crystal  system  theory  remark  Al 2p3/2 BE (vs. E_vac of the adsorbate-free surface, one-point calibration to experiment) [eV]
bare a-Al2O3 surface  surface Al atom (bonded to 3 O, and to C of the adsorbate; 0.3 Å below the adsorbate-free surface's top heavy atom) beside intact adsorbed CO, surface concentration Γ = 0.90 nm⁻²  r2SCAN ΔSCF on r2SCAN+rVV10 geometries  one small patch, and a learned potential made the glass; its calibration, in a metal, may not carry over  79.77